Computed values

Within PBE, orthorhombic ordered IrGe₀.₅Si₀.₅ (Pmm2, no. 25) is found to have a volume of 14.5 Å^3/atom.
Within PBEsol, monoclinic Ge₂Si₂TaW (Cm, no. 8) is found to have a volume of 14.6 Å^3/atom.
Within SevenNet-l3i5 (machine-learned potential), triclinic CGe₂N₄O₂Si (P1, no. 1) is found to have a volume of 11.5 Å^3/atom.
trigonal ordered Si₀.₅Ge₀.₂₅Sn₀.₂₅ (P3m1, no. 156) was studied in r2SCAN, where its volume equals 24.1 Å^3/atom.